Simulation summary

The model's 14 Ga atoms bonded to three N and one O in the GaN in a stack of Al<sub>2</sub>O<sub>3</sub>-covered GaN(0001) was studied in PBEsol on HSE06 geometries (remark: atoms' shifts narrowly missed their lab check; one small model of the interface; the glass has partly ordered), where its average initial-state gallium 2p core-level binding energy shift with respect to the mean line position within the GaN equals -0.08 eV, its min ΔE<sub>B</sub>(Ga 2p, initial state) relative to the GaN interior mean equals -0.29 eV and its maximum initial-state Ga 2p binding energy shift relative to the average line inside the GaN equals 0.15 eV. Within PBEsol on HSE06 geometries, the model's 2 Ga atoms bonded to five O in the amorphous InGaZn4O7 in a stack of a-HfO<sub>2</sub> on a-InGaZn<sub>4</sub>O<sub>7</sub> (remark: atoms' shifts narrowly missed their lab check; one small model of the interface) is found to have an average initial-state Ga 2p core-level shift relative to the mean binding energy inside the amorphous InGaZn<sub>4</sub>O<sub>7</sub> of -0.23 eV, a min. initial-state Ga 2p CLS (vs. a-InGaZn<sub>4</sub>O<sub>7</sub> interior average) of -0.39 eV and a max initial-state ΔE<sub>B</sub>(Ga 2p) relative to the average E<sub>B</sub> inside the amorphous InGaZn<sub>4</sub>O<sub>7</sub> of -0.08 eV.